UCuSn (P63/mmc): calculated and measured properties

Band gap. Calculations give 0.00 eV with AM05, 0.00 eV with hybrid DFT (HSE06), 0.00 eV with LDA (VWN), 0.00 eV with DFT-PBEsol, 0.00 eV with DFT (r2SCAN), 0.00 eV with PBEsol+SOC, 0.00 eV with DFT-PBE and 0.00 eV with rVV10. Experiment gives 0 eV (CaIn2 type, a metal, no gap).